Simulation summary

According to hybrid DFT (HSE06), a (10-10) slab of Sc2C [P-3m1] (d_slab = 14.2 Å) (remark: doubtful: it includes the strain energy of another functional's geometry) has a surface energy γ of 1.62 J/m^2.

At the DFT (PBEsol) level, a (11-20) slab of ordered BeHg0.5Zn0.5Te2 [P3m1] (d_slab = 8.3 Å) shows a surface energy γ of 0.20 J/m^2.

At the PET-OMat-S (machine-learned potential) level, a (1 0 1) slab of Ga2Sn2Bi [I4/mmm] (d_slab = 11.2 Å) shows a surface energy γ of 0.27 J/m^2.

According to DFT (PBEsol), the (110) surface of Ti5NbCo4 [P4/mmm] (6.3 Å film) has a surface energy γ of 2.10 J/m^2.

At the DFT (LDA) level, a (1 0 0) slab of Fe2NiGa [I4/mmm] (d_slab = 5.2 Å) (remark: doubtful: it includes the strain energy of another functional's geometry) shows a surface energy γ of 2.83 J/m^2.

According to SOGGA, the (010) surface of Hf3Ti2In [Cmmm] (6.6 Å film) (remark: doubtful: it includes the strain energy of another functional's geometry) has a surface energy γ of 2.28 J/m^2.

At the DFT (r2SCAN) level, a (11-20) slab of AlB2-type BaGa2 (d_slab = 8.7 Å) shows a surface energy γ of 0.84 J/m^2.

At the N12 level, a (11-20) slab of ordered Sc0.5In0.5N [P3m1] (d_slab = 5.3 Å) (remark: doubtful: it includes the strain energy of another functional's geometry) shows a surface energy γ of 1.45 J/m^2.

According to optPBE-vdW, a (0 1 0) slab of Ti4Mo3 [Cm] (d_slab = 6.3 Å) (remark: doubtful: it includes the strain energy of another functional's geometry) has a surface energy γ of 2.47 J/m^2.

According to DFT (PBEsol), the (100) surface of Ba2Sr3Ca4 [C2/m] (8.3 Å film) has a surface energy γ of 0.50 J/m^2.

At the MACE-MPA-0 (machine-learned potential) level, the (100) surface of Mg4RhNi [I422] (6.2 Å film) shows a surface energy γ of 1.24 J/m^2.

At the DFT (r2SCAN) level, a (10-10) slab of GdNiAl [P-62m] (d_slab = 5.9 Å) shows a surface energy γ of 1.48 J/m^2.

According to WC, a (0 0 1) slab of Hf4AuS8 [F-43m] (d_slab = 5.2 Å) (remark: doubtful: it includes the strain energy of another functional's geometry) has a surface energy γ of 0.61 J/m^2.

At the hybrid DFT (HSE06) level, the (101) surface of MgZr5Zn4 [P4/mmm] (13.0 Å film) (remark: doubtful: it includes the strain energy of another functional's geometry) shows a surface energy γ of 1.78 J/m^2.

According to hybrid DFT (HSE06), a (1 1 0) slab of Sr3Au2Sn [P4/mmm] (d_slab = 8.0 Å) (remark: doubtful: it includes the strain energy of another functional's geometry) has a surface energy γ of 0.50 J/m^2.

According to r2SCAN+D3(BJ), a (1 1 0) slab of NaAuC2 [P4/mmm] (d_slab = 7.9 Å) has a surface energy γ of 0.33 J/m^2.